Simulation summary

compound, symmetry, system, method, remark, result
YCo₃Ni₂, "P6/mmm, no. 191", -, DFT-r2SCAN, -, mean atomic volume 13.6 Å³/atom
wurtzite-stannite Cu₂MgSiSe₄, -, -, "AMSET without the carriers' screening of phonons (r²SCAN's bands fitted to HSE06's, with spin-orbit coupling)", -, "AMSET hole drift mobility at T = 600 K 16 cm2/V·s; AMSET power factor S²σ at optimal hole doping at 600 K 9.3 μW/(cm K²); S (AMSET, p = 10¹⁹ cm⁻³, T = 600 K) 397 μV K⁻¹; ZT_max (p-type, T = 600 K, κph assumed) 0.36; AMSET hole mobility along the second-best axis at 600 K 9 cm2/V·s; polar optical phonon scattering rate of holes in the pure crystal at 600 K 108.3 per ps"
LaSiBO5, P31, -, DFT-r2SCAN, -, crystal density 4.64 g/cm³; energy relative to the most stable decomposition products -26 meV per atom; cohesive energy per atom 6.87 eV atom⁻¹
LuMn₆Ge₆(101̄0) surface, "P6/mmm, no. 191", -, DFT-r2SCAN, -, surface energy 1.43 J m⁻²
ordered In₀.₅GaAl₀.₅O₃, "Pna2₁, no. 33", -, DFT-r2SCAN, -, crystal density 5.87 g/cm³; cohesive energy per atom 5.16 eV atom⁻¹
Sr₃AlN₃, "P6₃/m, no. 176", -, DFT-r2SCAN, -, total magnetic moment per atom 0.00 Bohr magnetons per atom
CaY₂Te₄, "P2/m, no. 10", -, Boltzmann equation in r²SCAN+rVV10, -, "relative coherence contribution to the lattice thermal conductivity at 300 K (BTE, r2SCAN) 2.00 %; ratio of largest to smallest principal lattice thermal conductivity at 300 K from the phonon Boltzmann equation at the r²SCAN level 2.04; minimum over directions of the lattice thermal conductivity κl at 300 K from r2SCAN Boltzmann transport 2.30 W m⁻¹ K⁻¹; mean phonon Γ/ω at 300 K (r2SCAN BTE) 1.20 %; average lattice thermal conductivity at 300 K from the Boltzmann transport equation with r2SCAN 3.66 W m⁻¹ K⁻¹"
MgIrIn₅(112) surface, "P4/mmm, no. 123", -, DFT-r2SCAN, -, electron work function 4.06 eV
brannerite-type CuV₂O₆, "C2/m, no. 12", "gap: HSE06, wavelength: 193, period: 100, width: 30, height: 200", "Meep, on r²SCAN with the gap of HSE06", -, wire-grid polarizer extinction ratio at 193 nm 43.8 dB; WGP transmittance at 193 nm 17 %
Sm2RhCu, P21/m, (101) surface, DFT-r2SCAN, -, surface energy 1.09 J m⁻²
Al2TeSe, R3m, -, DFT-HSE06, -, calculated direct gap Eg^dir 2.06 eV
Sr₃Ge₂O₇, "I4/mmm, no. 139", -, "strained cells' levels (r²SCAN, without spin-orbit coupling)", -, deformation potential constant for holes 1.9 eV
CuPt₂S₄, "P2/m, no. 10", -, HSEsol, -, calculated band-gap energy 0.94 eV
LaCu₂Sb₂, "Cmcm, no. 63", -, DFT-r2SCAN, -, total magnetic moment per atom 0.00 Bohr magnetons per atom
Tl₂MgSnTe₄(310) surface, "I4̄2m, no. 121", -, r²SCAN+rVV10, -, surface energy 0.38 J m⁻²
Sr₃Bi₅O₁₂(110) surface, "Ia3̄d, no. 230", -, DFT-r2SCAN, perhaps lowered by a distortion, surface energy 0.21 J m⁻²